Computed values

According to rSCAN, Fe_Co in B2 CoSi (1 of 16 replaced) (remark: doubtful: it includes the strain energy of another functional's geometry) has a substitution energy of -0.17 eV.
According to SevenNet-l3i5 (machine-learned potential), neutral Va_In (next to 4 Sb) in In3Al3P2Sb4 (P3m1, trigonal) (vs. pure elements, 36 atoms/cell) has a formation energy of 0.60 eV.
According to WC, the AgAl(11-20) surface (P-6m2, hexagonal) (7.3 Å slab) has an E_vac − E_F of 4.07 eV.
At the r2SCAN+D3(BJ)-ATM level, HfTiGeSi3 (C2, monoclinic) shows a D(E) averaged from about 0.2 eV below to about 0.2 eV above E_F of 0.312 states/eV per atom.
According to PBEsol, Li9BiSb2 (Immm, orthorhombic) has a calculated band gap of 0.58 eV.
At the r2SCAN level, the ZrSiC2(11-20) surface (R3m, rhombohedral) (8.2 Å slab) shows an E_surf of 1.38 J m⁻².
According to LDA, SnBiSbTe4 (R-3m) has an effective mass of electrons of 0.12 m₀.
At the revPBE level, Bi substituting for Te (site 2 of 4) in PbSn4SeTe4 (Fmm2) (1 in 12) (remark: doubtful: it includes the strain energy of another functional's geometry) shows a substitution energy of 1.38 eV.
At the PBEsol level, a neutral Mg vacancy (site 2 of 3) in Mg5ZnS6 (Cmmm) (24-atom cell) shows an average displacement of first-nearest-neighbor atoms away from the defect site of 0.039 Å and a largest displacement of a host atom of 0.093 Å.
At the PBEsol level, the tetragonal BaFe2As2(100) surface (5.9 Å slab) shows a D(E) averaged from about 0.2 eV below to about 0.2 eV above E_F of 0.959 states/eV per atom, an electron spin polarization in an energy window around E_F of -17.50 % and a maximum local spin moment of 1.925 Bohr magnetons.
At the SCAN level, neutral Va_N in Hf4C3N (Pm-3m, cubic) (32-atom host supercell) shows a D(E) averaged from about 0.4 eV below to about 0.4 eV above E_F of 0.198 states/eV per atom.
According to PBE, the fcc Pd(111) surface (18.2 Å slab) has an E_surf of 1.29 J m⁻². In experiments on Pd (fcc, Fm-3m), the mean surface energy is 2.1 J/m².